Calculated properties

BiSbTe3 [R3m], +3% shear strain between [11-20] and [1-100] by DFT-LDA -> E_strain 2.861 meV/atom, stress in shear 0.948 GPa
AlAs4B2Ga [P-42m] by WC -> K0 97 GPa
epsilon-ZrH2 [I4/mmm] by GGA-PBEsol -> unit-cell edge length a 3.523 Å, length of lattice vector c 4.313 Å, mass density 5.784 g/cc, average nearest-neighbour interatomic distance 2.065 Å, shortest center-to-vertex distance in the Zr coordination polyhedron 2.065 Å, d_max from Zr to its first coordination shell 2.065 Å; vs experimental value: a = 3.519 Å (tetragonal, 298 K, body-centred tetragonal cell), density 5.61 g/cm³ (fct)
MgO4Zn3 [P-4m2], +4.5% uniaxial strain along [110], other dimensions held by MACE-MPA-0 (machine-learned potential) -> lowest zone-centre optic mode frequency (negative when imaginary) 101.4 cm^-1